DFT results

rev-vdW-DF2 gives the elementary step SiCl3I* → SiCl2I* + Cl* at the Ni/Si-terminated (111) surface of NiSi a Si-Cl distance in the transition state (breaking bond) of 2.47 Å, a magnitude of the transition state's imaginary frequency (rigid slab) of 149 cm-1, a net Bader charge on the adsorbate in the transition state of -0.53 e and a zero-point correction to the forward barrier of -0.05 eV.